Calculated properties

hybrid DFT (HSE06) gives a Ga dangling bond (backed by two As and one O) with an added S near the Al2O3/cation-terminated In0.5Ga0.5As(001) interface (0.4 Å deep in In0.5Ga0.5As, from interface 1 at its cation-terminated top (001) face bordering Al2O3) (remark: one site in one model; a lower structure may be missing; the passivant also bonds to other atoms; this method missed its lab check) a (+1/-1) charge transition level above the VBM of In0.5Ga0.5As of 0.37 eV. LC-ωPBE-D3(BJ)/SMD//B3LYP-D4 gives the aqueous cleavage of the Si-N bond of SiF2-NH in the ring SiF2NH(SiH2NH)3 (a cluster model of silicon nitride) by HF (3 further explicit waters, etchant at 1 mol/L, associative path) (remark: this method missed its lab check) a free energy of adduct intermediate IM3 with respect to the isolated reactants at 25 °C of 7.2 kJ/mol, a ΔG for forming the fourth intermediate, an adduct, from the isolated reactants at 25 °C of 9.5 kJ/mol, a free energy of TS4 (3 hydrogen transfers) relative to the isolated reactants at 25 °C of 22.2 kJ/mol, a Gibbs free energy of the fifth intermediate (adduct) relative to the separated reactants at 25 °C of -53.9 kJ/mol, a Gibbs free energy of the fifth transition state (Si–N bond cleavage) relative to the separated reactants at 25 °C of -14.4 kJ/mol and a G(product complex) − G(separated reactants) at 25 °C of -46.8 kJ/mol. hybrid DFT (HSE06) predicts that the In–H complex (In_Hf–H_i) in monoclinic hafnium oxide (space group P2_1/c) (net spin moment: 0 μB for charge 0, 1 μB for charge -1) (remark: one charge is never the lowest (negative U); such energies were too low in their lab check) has a vertical photoionization energy for electron emission from charge state -1 of 1.12 eV. ωB97X-D3(BJ) predicts that the gas-phase ligand exchange RhHF5 + AlH3 → RhH2F4 + AlH2F (remark: a species has a lower, rearranged form; a species is a high-lying quartet, not what would really form) has a distance between the newly bonded Rh and H atoms in the first product of 1.51 Å, a BO_Mayer(Rh–H) of the new bond in product 1 of 0.87 and a net atomic charge of Rh in the first product by Hirshfeld partitioning of 0.77 e. HSE06-D3(BJ)//r2SCAN+rVV10 gives the reaction N-H* + BMe3 → N-BMe2* + CH4 (first ligand exchange) on β-Si3N4(0001) slab with 6.0 NH2 and 6.0 NH surface sites per nm² (A_cell = 1.50 nm²) (remark: r2SCAN+rVV10 missed its lab check on barriers) an activation energy from the adsorbed state of 1.55 eV, a TS energy relative to isolated reactants of 0.60 eV, an E(TS) − E(adsorbed products) of 2.19 eV and a largest energy rise from any state to any later state along the reaction coordinate, including product desorption of 1.55 eV. DFT-PBEsol gives indium-doped HfO2 in the polar Pca2_1 phase, In on 6.25% of cation sites with compensating V_O on 1.56% of O sites ((111) thin film, in-plane biaxial strain 0%, one Hf30In2O63 quasirandom supercell, homogeneous ferroelectric switching along the Pbcm path in which O²⁻ penetrates the cation planes) (remark: not checked against measurements) a polarization reversal barrier of 181.1 meV per formula unit, a relative energy of the reversed state (initial state = 0, dopants not redistributed) of 11.6 meV per formula unit and a spontaneous polarization Ps (half the switched charge along c) of 67.9 μC cm⁻². RPBE gives Mn_4 cluster on bare TiSi2(001) with the C54 (Strukturbericht) structure (before reaction with the surface) (remark: the same calculation in r2SCAN+rVV10 missed its lab check; rests on an intact structure that is metastable against reacting with the surface; its magnetic state differs between methods; the thin slab distorts; the surface is metastable, as it has a lower form) a total energy difference, heaped or upright configuration minus flat-lying configuration of 0.95 eV. binary-encounter-Bethe (BEB) theory on G0W0 levels//ωB97X-D3(BJ) gives gaseous SnH(SiH3) (name: hydrido(silyl)tin) (remark: not checked against measurements) a total electron impact ionisation cross-section at 10 eV of 0.547 Å², a total electron impact ionisation cross-section at 12 eV of 1.58 Å², a total electron impact ionisation cross-section at 15 eV of 3.49 Å², a total electron impact ionisation cross-section at 20 eV of 6.30 Å², a total electron impact ionisation cross-section at 30 eV of 9.32 Å² and a total electron impact ionisation cross-section at 50 eV of 10.6 Å². rev-vdW-DF2 gives adsorbed Al(N(CH3)2)Cl2 on the Al-terminated (100) facet of NiAl an adsorption zero-point energy difference, adsorbed minus free state of 0.02 eV, a net Bader charge of the adsorbate of -1.37 e, a ΔΦ (after minus before adsorption) at one adsorbate per 1.0 nm² of 0.22 eV and a maximum harmonic vibrational wavenumber of the adsorbate of 2990 cm⁻¹. HSE06 on r2SCAN geometries predicts that a Ga atom (bonded to 5 O at 1.84 to 2.00 Å) in amorphous indium-gallium oxide (1:1 In:Ga) (defect-free, melt-quenched sample 5) (remark: such values missed their lab check; a learned potential made the glass) has a NQCC C_Q for Ga-71 of 8.1 MHz. hybrid DFT (HSE06) predicts that the C–Cl complex (C_O–Cl_O) in monoclinic zirconia (space group P2_1/c) (charge 0, spin 1/2, on the O site with 4 Zr at a mean 2.21 Å and the O site with 3 Zr at a mean 2.09 Å, about C1 symmetry, nucleus: Zr with 5 O at 2.06 to 2.26 Å, 1 C at 2.31 Å and 1 Cl at 2.43 Å, 2.31 Å from the atom with the most spin) (remark: this charge is never the stable one; the isotropic part is numerically unsure by about 3 MHz; the isotropic part lacks core polarization) has an isotropic ⁹¹Zr HFCC of -12.3 MHz. DFT (r2SCAN) predicts that amorphous Al3O3N with one added La atom (charge +3 e, most stable site in each amorphous cell, cell-averaged) (remark: this method missed its lab check; a learned potential made the glass) has a shortest interatomic distance from La of 2.29 Å.